Mg1 S16 Ti8 (space group P-3m1) | r2SCAN+rVV10 | bulk modulus: 49 GPa
O4 Sn1 V1 (space group I41md) | r2SCAN+U | bulk modulus: 218 GPa
Y2AlSi (space group Amm2) | DFT-r2SCAN | bulk modulus: 79 GPa
N1 Sn1 Y2 (space group P63/mmc) | DFT-r2SCAN | bulk modulus: 100 GPa